Simulation summary

At the HSEsol level, a Vac_Al^× center (site 2 of 3) in orthorhombic Al3 In2 P1 Sb4 in Imm2 (50-atom host supercell) shows a calculated maximum bandgap in the neighbourhood of the Fermi energy of 0.732 eV and a maximum site-projected spin moment of 0.042 Bohr magnetons.
At the BEEF-vdW level, monoclinic Hf3 S2 Se6 Ta1 in P2/m (remark: doubtful: it includes the strain energy of another functional's geometry) shows a heat of formation of -1.2 eV per atom.
According to N12, Na2MoWIn4F12 in I4/mmm (remark: doubtful: a missing or small moment may come from starting with too little spin, or none) has a net magnetization of 0.0 Bohr magnetons per atom.
At the HSE06 level, a Hg_Au center in orthorhombic Au1 K2 P1 in Cmcm (1 out of 8) (remark: doubtful: it includes the strain energy of another functional's geometry) shows an energy of substitution of 1.5 eV.